{"formula": "orthorhombic ordered Ta0.5Nb0.5O2", "sg": "Cmmm", "case": "at 10 GPa", "xc": "GGA-PBEsol", "volume [A^3/atom]": 11.3}